an O vacancy with added F near the interface of amorphous La2O3 on amorphous SiO2, 2.4 Å into the amorphous La2O3 from interface 1
functional: DFT-r2SCAN
remark: one site in one model; a lower electronic state wasn't relaxed; includes a wider rearrangement of the stack; not checked against measurements
Eb (positive if bound) vs. interstitial F 5.2 Å into amorphous La₂O₃, EF at the conduction band minimum of amorphous La₂O₃: -0.26 eV